Simulation summary

| Formula | Symmetry | System | Theory | Outer atoms move out from slab middle (Ba) [Å] | Outer atoms move out from slab middle (As) [Å] |
|---|---|---|---|---|---|
| AsBa3N | C2/m | (110) facet, terminated by BaAs over 2 Ba | r²SCAN+rVV10 | -0.01 | -0.47 |